Computed values

[DFT-r2SCAN] Mn0.5Cr1.5B in I4/mcm, statistically disordered mixed crystal: energy of mixing = 8.4 meV per atom, Ω (regular solution model) = 0.067 eV per shared site, ρ = 6.90 g/cm^3, departure of the cell volume from Vegard's law (positive if larger) = 1.2 %
[DFT-r2SCAN] (11-20) RhAuS2 surface in R-3m, top layer RhAuS2, then RhAuS2, from the bulk band edges: CBM depth below vacuum = 4.93 eV
[DFT-r2SCAN] (001) Ti3P-type La3Ge surface in P4_2/n, top layer La, then Ge (out of LaGe) and 2 La and, on the other side, top layer La (out of LaGe), then Ge: surface energy averaged over both terminations = 0.82 J m⁻², average of the principal surface stresses (mean of both faces, tension positive) = 0.7 N/m
[r²SCAN with HSE06 band edges] Ca5SeS4 in C2/m, calcium-site lanthanum (La_Ca), Wyckoff site 2a, (x, y, z) = (0, 0, 0), atomic chemical potentials minimizing the defect formation energy: formation energy for EF in the middle of the band gap = -0.75 eV